Calculated properties

Cu2GaAlS4 (I-4), electrons
functional: HSE06 with spin–orbit coupling
thermoelectric power at 900 K and a carrier density of 1e+18 cm⁻³: -459 μV/K
thermoelectric power at 900 K and a carrier density of 1e+19 cm⁻³: -267 μV/K
thermoelectric power at 900 K and a carrier density of 1e+20 cm⁻³: -119 μV/K

ordered Mg0.75Zn0.25O (Cm), conduction electrons
functional: r2SCAN with spin–orbit coupling
thermoelectric power at 900 K and a carrier density of 1e+18 cm⁻³: -496 μV/K
thermoelectric power at 900 K and a carrier density of 1e+19 cm⁻³: -301 μV/K
thermoelectric power at 900 K and a carrier density of 1e+20 cm⁻³: -127 μV/K

F6 Sn1 Zr1 (Fm-3m), conduction electrons
functional: HSE06 with spin–orbit coupling
thermoelectric power at 900 K and a carrier density of 1e+18 cm⁻³: -762 μV/K
thermoelectric power at 900 K and a carrier density of 1e+19 cm⁻³: -563 μV/K
thermoelectric power at 900 K and a carrier density of 1e+20 cm⁻³: -366 μV/K
thermoelectric power at 900 K and a carrier density of 1e+21 cm⁻³: -172 μV/K

stannite Cu2HgSnTe4, conduction electrons
functional: HSE06 with spin–orbit coupling
thermoelectric power at 900 K and a carrier density of 1e+18 cm⁻³: -99 μV/K
thermoelectric power at 900 K and a carrier density of 1e+19 cm⁻³: -166 μV/K
thermoelectric power at 900 K and a carrier density of 1e+20 cm⁻³: -124 μV/K

Cu1 S4 Sc1 Zr1 (Imma), valence-band holes
functional: r2SCAN with spin–orbit coupling
remark: The undoped crystal's own electrons and holes change the coefficient by 10 μV/K or more up to 10¹⁹ per cm³ at 300 K, up to 10²⁰ at 600 K and up to 10²⁰ at 900 K, and the second set's often at heavier doping and lower temperature too. Those values, of which some even have their sign reversed, hang on the gap, and on giving electrons and holes the same relaxation time. r2SCAN usually makes a gap too narrow. HSE06 gives these bands a gap of 0.74 eV
thermoelectric power at 900 K and a carrier density of 1e+18 cm⁻³: -10 μV/K
thermoelectric power at 900 K and a carrier density of 1e+19 cm⁻³: 18 μV/K
thermoelectric power at 900 K and a carrier density of 1e+20 cm⁻³: 195 μV/K
thermoelectric power at 900 K and a carrier density of 1e+21 cm⁻³: 127 μV/K

cubic NiP2 (Pa-3), holes
functional: HSE06 with spin–orbit coupling
thermoelectric power at 900 K and a carrier density of 1e+18 cm⁻³: 111 μV/K
thermoelectric power at 900 K and a carrier density of 1e+19 cm⁻³: 114 μV/K
thermoelectric power at 900 K and a carrier density of 1e+20 cm⁻³: 135 μV/K
thermoelectric power at 900 K and a carrier density of 1e+21 cm⁻³: 127 μV/K

Al1 B2 La1 O6 (R-3), conduction electrons
functional: r2SCAN with spin–orbit coupling
remark: The electrons are so heavy that they may hop rather than move in bands, which the calculation assumes
thermoelectric power at 900 K and a carrier density of 1e+18 cm⁻³: -831 μV/K
thermoelectric power at 900 K and a carrier density of 1e+19 cm⁻³: -632 μV/K
thermoelectric power at 900 K and a carrier density of 1e+20 cm⁻³: -434 μV/K
thermoelectric power at 900 K and a carrier density of 1e+21 cm⁻³: -235 μV/K

hexalithium uranate (R-3m), valence-band holes
functional: HSE06 with spin–orbit coupling
thermoelectric power at 900 K and a carrier density of 1e+18 cm⁻³: 786 μV/K
thermoelectric power at 900 K and a carrier density of 1e+19 cm⁻³: 588 μV/K
thermoelectric power at 900 K and a carrier density of 1e+20 cm⁻³: 391 μV/K
thermoelectric power at 900 K and a carrier density of 1e+21 cm⁻³: 201 μV/K

Ca1 O3 Sn2 (Pnma), conduction electrons
functional: r2SCAN with spin–orbit coupling
thermoelectric power at 900 K and a carrier density of 1e+18 cm⁻³: -568 μV/K
thermoelectric power at 900 K and a carrier density of 1e+19 cm⁻³: -370 μV/K
thermoelectric power at 900 K and a carrier density of 1e+20 cm⁻³: -182 μV/K
thermoelectric power at 900 K and a carrier density of 1e+21 cm⁻³: -59 μV/K

zinc-blende GaAs (F-43m), electrons
functional: r2SCAN with spin–orbit coupling
thermoelectric power at 900 K and a carrier density of 1e+18 cm⁻³: -347 μV/K
thermoelectric power at 900 K and a carrier density of 1e+19 cm⁻³: -220 μV/K
thermoelectric power at 900 K and a carrier density of 1e+20 cm⁻³: -175 μV/K

Be1 Sb2 Si1 (I-42d), conduction electrons
functional: r2SCAN with spin–orbit coupling
remark: The undoped crystal's own electrons and holes change the coefficient by 10 μV/K or more up to 10¹⁸ per cm³ at 600 K and up to 10¹⁹ at 900 K, and the second set's often at heavier doping and lower temperature too. Those values, of which some even have their sign reversed, hang on the gap, and on giving electrons and holes the same relaxation time. r2SCAN usually makes a gap too narrow. HSE06 gives these bands a gap of 0.73 eV
thermoelectric power at 900 K and a carrier density of 1e+18 cm⁻³: 6 μV/K
thermoelectric power at 900 K and a carrier density of 1e+19 cm⁻³: -284 μV/K
thermoelectric power at 900 K and a carrier density of 1e+20 cm⁻³: -224 μV/K
thermoelectric power at 900 K and a carrier density of 1e+21 cm⁻³: -106 μV/K

Lu1 S2 Tl1 (R-3m), conduction electrons
functional: r2SCAN with spin–orbit coupling
thermoelectric power at 900 K and a carrier density of 1e+18 cm⁻³: -708 μV/K
thermoelectric power at 900 K and a carrier density of 1e+19 cm⁻³: -514 μV/K
thermoelectric power at 900 K and a carrier density of 1e+20 cm⁻³: -317 μV/K
thermoelectric power at 900 K and a carrier density of 1e+21 cm⁻³: -136 μV/K